Formula  System  Theory  Remark  Result
a-Ga2O3  O atom (bonded to 3 Ga; 2.77 Å from the defect) at interstitial H (charge +1; as a hydroxyl; nearest metals Ga at 2.3 Å, Ga at 2.4 Å, Ga at 2.4 Å, Ga at 2.5 Å and Ga at 2.9 Å)  LAK on r2SCAN geometries  such values missed their lab check; a learned potential made the glass  ¹⁷O quadrupole coupling C_Q (eQV_zz/h) 5.60 MHz
amorphous mixed oxide of indium, gallium and zinc in the atomic proportions 2:3:1  O atom (bonded to 2 In and 2 Ga; to 1 In and 2 Ga without the defect; 3.99 Å from the defect) at an O vacancy (charge +2; the missing O was bonded to 2 In, 1 Ga and 1 Zn; nearest metals In at 2.0 Å, Zn at 2.0 Å, In at 2.4 Å, Ga at 2.6 Å and Ga at 3.6 Å)  DFT (r2SCAN)  such values missed their lab check; a learned potential made the glass  ¹⁷O quadrupole coupling C_Q (eQV_zz/h) 3.19 MHz; EFG tensor asymmetry 0.80
low-density amorphous structure of InGaZnO4 at 5.24 grams per cubic centimetre  O atom (bonded to 2 In and 2 Zn; to 1 In, 1 Ga and 2 Zn without the defect; 3.17 Å from the defect) at an O vacancy with one H 4.2 Å away (charge -1; as H on metal; the missing O was bonded to 2 In and 1 Zn; the metals nearest to the vacant site are In at 1.6 Å, In at 1.8 Å, Zn at 2.2 Å, Zn at 2.6 Å and In at 3.4 Å)  LAK on r2SCAN geometries  such values missed their lab check; a learned potential made the glass; metals trap two of the electrons, and in HSE06 such forms are almost never as stable as charge +1  ¹⁷O quadrupole coupling C_Q (eQV_zz/h) 2.26 MHz
amorphous In-Zn oxide (In:Zn = 5:1)  O atom (bonded to 3 In; 3.75 Å from the defect) at an O vacancy holding two H (charge +2; as one H on metal and a hydroxyl; the missing O was bonded to 3 In; nearest metals In at 1.9 Å, In at 2.2 Å, In at 2.7 Å, In at 3.1 Å and In at 3.3 Å)  HSE06 on r2SCAN geometries  such values missed their lab check; a learned potential made the glass  ¹⁷O quadrupole coupling C_Q (eQV_zz/h) 5.16 MHz
amorphous In-Ga oxide (In:Ga = 1:1)  O atom (bonded to 1 In and 2 Ga; 3.64 Å from the defect) at an O vacancy (charge +2; the missing O was bonded to 3 In and 1 Ga; nearest metals In at 2.0 Å, In at 2.1 Å, Ga at 2.3 Å, In at 2.5 Å and Ga at 3.3 Å)  DFT (r2SCAN)  such values missed their lab check; a learned potential made the glass  ¹⁷O quadrupole coupling C_Q (eQV_zz/h) 5.95 MHz; EFG tensor asymmetry 0.49
amorphous mixed oxide of indium, gallium and zinc in the atomic proportions 1:3:6  O atom (bonded to 2 Ga and 1 Zn; 3.57 Å from the defect) at interstitial H (charge -1; as H on metal; nearest metals Zn at 1.6 Å, Zn at 1.8 Å, Zn at 2.6 Å, Ga at 2.9 Å and Ga at 3.4 Å)  DFT (r2SCAN)  such values missed their lab check; a learned potential made the glass; usually not the lowest form at this charge; includes a lasting rearrangement of the glass  ¹⁷O quadrupole coupling C_Q (eQV_zz/h) 5.51 MHz; EFG tensor asymmetry 0.73
a-GaZnO (Ga:Zn = 5:1)  O atom (bonded to 3 Ga; 2.81 Å from the defect) at interstitial H (charge -1; as a hydroxyl; nearest metals Ga at 2.4 Å, Zn at 2.5 Å, Zn at 2.5 Å, Ga at 2.6 Å and Ga at 2.7 Å)  HSE06 on r2SCAN geometries  such values missed their lab check; a learned potential made the glass; metals trap two of the electrons; includes a lasting rearrangement of the glass  ¹⁷O quadrupole coupling C_Q (eQV_zz/h) 6.02 MHz
a-InGaO (In:Ga = 2:1)  O atom (bonded to 3 In and 1 Ga at 1.90 to 2.42 Å), defect-free, melt-quenched sample 5  DFT (r2SCAN)  such values missed their lab check; a learned potential made the glass  ¹⁷O quadrupole coupling C_Q (eQV_zz/h) -3.48 MHz; EFG tensor asymmetry 0.48
amorphous In-Ga-Zn oxide (In:Ga:Zn = 1:3:2)  O atom (bonded to 2 Ga and 1 Zn; 3.95 Å from the defect) at interstitial H (charge +1; as a hydroxyl; nearest metals Zn at 2.3 Å, Ga at 2.3 Å, Zn at 2.8 Å, Ga at 2.9 Å and Ga at 3.0 Å)  HSE06 on r2SCAN geometries  such values missed their lab check; a learned potential made the glass; includes a lasting rearrangement of the glass  ¹⁷O quadrupole coupling C_Q (eQV_zz/h) -3.64 MHz
amorphous mixed oxide of indium, gallium and zinc in the atomic proportions 2:1:3  O atom (bonded to 2 In, 1 Ga and 1 Zn; 2.77 Å from the defect) at an O vacancy holding one H (charge -1; as H on metal; the missing O was bonded to 2 In and 1 Ga; nearest metals In at 1.9 Å, Ga at 1.9 Å, In at 2.4 Å, Zn at 2.6 Å and Zn at 3.3 Å)  HSE06 on r2SCAN geometries  such values missed their lab check; a learned potential made the glass; it may ionize in a larger cell; metals trap two of the electrons, and in HSE06 such forms are almost never as stable as charge +1  ¹⁷O quadrupole coupling C_Q (eQV_zz/h) -2.64 MHz
amorphous In-Ga-Zn oxide (In:Ga:Zn = 1:1:4)  O atom (bonded to 4 Zn; 3.45 Å from the defect) at an O vacancy (charge 0; the missing O was bonded to 1 Ga and 2 Zn; nearest metals Ga at 1.5 Å, Zn at 1.7 Å, Zn at 2.2 Å, Zn at 3.1 Å and Zn at 3.2 Å)  DFT (r2SCAN)  such values missed their lab check; a learned potential made the glass; the sign means little, as η is near 1  ¹⁷O quadrupole coupling C_Q (eQV_zz/h) -1.33 MHz; EFG tensor asymmetry 0.93
a-InGaO (In:Ga = 3:1)  O atom (bonded to 4 In at 2.12 to 2.39 Å), defect-free, melt-quenched sample 5  DFT (r2SCAN)  such values missed their lab check; a learned potential made the glass  ¹⁷O quadrupole coupling C_Q (eQV_zz/h) 1.15 MHz; EFG tensor asymmetry 0.56